{"compound": "(0 0 1) As2 Hf1 Mn4 surface", "space_group": "P4_2/mnm", "system": "9.4-Å-thick slab", "method": "MACE-MPA-0 (machine-learned potential)", "specific surface energy [J/m^2]": 1.53}
{"compound": "ScIn2N3", "space_group": "Immm", "system": "neutral Sc-on-In antisite, 30-atom cell, from the pure elements", "method": "MS-B86bl", "remark": "doubtful: it includes the strain energy of another functional's geometry", "E_f [eV]": -4.55}
{"compound": "(1 0 0) Hf1 Nb2 Si2 surface", "space_group": "P4/mbm", "system": "13.6-Å-thick slab", "method": "vdW-DF-C09", "mean density of states in a window of roughly ±0.2 eV centred on EF [states/eV per atom]": 0.642}
{"compound": "Co3Al4", "space_group": "R-3m", "system": "(10-11) surface, 6.8 Å film", "method": "DFT (PBEsol)", "specific surface energy [J/m^2]": 2.33}